DFT results

Calculations on a 2D slab of Si₃H with PET-MAD-S 1.6 (machine-learned potential) yield a lowest zone-centre optic mode frequency (negative when imaginary) of 70.38 cm^-1.

Calculations on In₅AlP₂As₄ [Pm] with PET-MAD-S 1.6 (machine-learned potential) yield a lowest zone-centre optic mode frequency (negative when imaginary) of 43.94 cm^-1.

With PBE, we obtain for rutile SnO2 [P42/mnm] (-0.75% uniaxial strain along [001]) a lowest zone-centre optic mode frequency (negative when imaginary) of 109.0 cm^-1.

With PBEsol, we obtain for ordered Ge₀.₅Si₀.₅C [P3m1] (+2% biaxial strain in the (0001) plane) a lowest zone-centre optic mode frequency (negative when imaginary) of 132.5 cm^-1 and a mean clamped-ion dielectric constant of 7.726.

With MACE-MPA-0 (machine-learned potential), we obtain for ScNbGa₂ [Pmmm] a lowest zone-centre optic mode frequency (negative when imaginary) of 79.75 cm^-1.

With PBEsol, we obtain for ordered Mg₀.₅Zn₀.₅O [I4̄2d] a lowest zone-centre optic mode frequency (negative when imaginary) of 148.4 cm^-1, a mean clamped-ion dielectric constant of 3.764 and a direction-averaged n(0) of 1.940.

Calculations on a 2D slab of WSeTe (+4.8% biaxial strain in its plane) with Stillinger-Weber (force field) yield a lowest zone-centre optic mode frequency (negative when imaginary) of 129.7 cm^-1.

With LDA, we obtain for Ge₃SSe₂ [Immm] a lowest zone-centre optic mode frequency (negative when imaginary) of -107.1 cm^-1.

Calculations on alpha-LiGaO2 [R-3m] with MACE-MPA-0 (machine-learned potential) yield a lowest zone-centre optic mode frequency (negative when imaginary) of 213.7 cm^-1.

With PET-OMAD-S (machine-learned potential), we obtain for hexagonal close-packed thallium metal (+0.5% biaxial strain in the (0001) plane) a lowest zone-centre optic mode frequency (negative when imaginary) of 26.64 cm^-1.

Calculations on Sr₂SnPbO₆ [P4/mmm] with SevenNet-l3i5 (machine-learned potential) yield a lowest zone-centre optic mode frequency (negative when imaginary) of -99.10 cm^-1.

Calculations on NbSiO₄ [Cmmm] with PBE yield a lowest zone-centre optic mode frequency (negative when imaginary) of 162.4 cm^-1.